{"formula": "SnNb4Se8", "sg": "C2/m", "xc": "HSE", "calculated E_gap [eV]": 0.0}
{"formula": "monoclinic Tl6TeI2Cl2", "sg": "#12", "xc": "r2SCAN+rVV10", "shortest Tl–Cl distance [angstrom]": 3.04, "shortest Tl–Te distance [angstrom]": 3.15, "shortest Tl–I distance [angstrom]": 3.29}
{"formula": "orthorhombic Al3Au4Ca2", "sg": "#64", "xc": "r²SCAN", "elastic modulus c44 [GPa]": 31.8, "elastic modulus c55 [GPa]": 52.5, "elastic modulus c66 [GPa]": 14.0}
{"formula": "monoclinic Gd3K3P4S16", "sg": "#15", "xc": "r2SCAN+rVV10", "formation energy from the elements [eV/atom]": -1.3}
{"formula": "orthorhombic NbTaP", "sg": "#62", "xc": "r²SCAN", "bulk modulus B [GPa]": 215}
{"formula": "layered perovskite rubidium lanthanum tantalate", "xc": "r2SCAN shifted to the HSE06 gap", "direct absorption edge (α = 1 μm⁻¹) [eV]": 4.97, "calculated absorption onset energy minus bandgap [eV]": 1.11, "direct absorption edge (α = 10 μm⁻¹) [eV]": 5.80, "α_dir(589 nm) [per μm]": 0.00, "ideal solar conversion efficiency of a 0.5 micron thick PV cell without phonon-assisted absorption [%]": 0.0}
{"formula": "rhombohedral Cu3Mg2Ge", "sg": "#166", "xc": "r²SCAN", "remark": "metallic, and in good metals electrons carry most of the heat", "electronic heat conductivity λe at 300 K by the Wiedemann–Franz–Lorenz law [W m-1 K-1]": 89, "Pugh ratio (K/G)": 1.60, "longitudinal elastic wave velocity (vl) [km s⁻¹]": 5.60, "shear sound velocity [km s⁻¹]": 3.27, "vm [km s⁻¹]": 3.62, "ΘD [K]": 442, "lower limit of lattice thermal conductivity [W m-1 K-1]": 1.1}
{"formula": "rhombohedral TlRb2CsCl6", "sg": "#148", "xc": "r2SCAN+rVV10", "calculated lowest direct energy gap with spin–orbit effects [eV]": 3.26}
{"formula": "orthorhombic SnTi3O8", "sg": "#71", "xc": "r²SCAN", "elastic modulus c44 [GPa]": 43.1, "elastic modulus c55 [GPa]": 104, "elastic modulus c66 [GPa]": 129}
{"formula": "triclinic VMnF6", "sg": "#2", "xc": "HSE", "calculated minimum vertical gap between the valence and conduction bands [eV]": 2.26}
{"formula": "monoclinic VTiY2O6", "sg": "#14", "xc": "r2SCAN+U shifted to the HSE06 gap", "index of refraction at 22° to the a-axis for a wavelength of 589 nm": 3.24, "n(589 nm) at 56° from c": 3.23, "RI at 589 nm (along b)": 3.65}
{"formula": "orthorhombic Rh5TaZr6", "sg": "#71", "xc": "r²SCAN", "width of the hyperbolic region [eV]": 0.00, "average interband contribution to Im(ε) in the 800–2500 nm range": 54}